Simulation summary

| Crystal | Functional | Remark | Lowest-direction migration energy relative to bulk [eV] | Migration barrier in the easiest direction minus the bulk's, plus the segregation energy [eV] |
|---|---|---|---|---|
| diffusion of the pair of substitutional Al and a vacancy on Ta sites along the (11-21) twin boundary in WC-type TaN | r²SCAN | not checked against measurements; not relaxed in its magnetic state | -0.27 | -2.44 |